ωB97M-V//ωB97X-D3(BJ) predicts that the gas-phase dissociation AgCl(CNMe)⁺ → AgCl⁺ + CNMe (CNMe: methyl isocyanide) (remark: not checked against measurements) has a dissociation energy (T = 0 K) of 2.30 eV.

harmonic transition-state theory on rev-vdW-DF2 gives CH2CH(a) → C2H2(a) + H(a) on the Co(0001) facet (remark: this method missed its lab check on barriers) a decadic logarithm of the forward rate coefficient in s⁻¹ at 200 °C of 11.5, a decadic logarithm of the forward rate coefficient in s⁻¹ at 300 °C of 11.7, a decadic logarithm of the forward rate coefficient in s⁻¹ at 400 °C of 11.8 and a log10 of the reverse rate constant in s⁻¹ at 300 °C, per site at unit coverages of 4.4.

CCSD(T)//ωB97X-D3(BJ) gives the gas-phase dissociative ionization e⁻ + ZnMe(NHMe) → ZnMe + NHMe⁺ (rearranged) + 2 e⁻ (remark: not checked against measurements) a thermodynamic threshold (T = 0 K) of 9.38 eV.

DFT-r2SCAN predicts that a regular Si-N bond near the interface of Si3N4 on Si(001) (0.5 Å into the Si from interface 1, total charge 0, reaction: Si-N + H2O → Si-OH + H-N) (remark: one path at one site in one model; the start is hardly a minimum; not checked against measurements) has an initial-state energy, EIS, with the lone neutral site and H2O in the gas phase as the energy zero of 0.67 eV.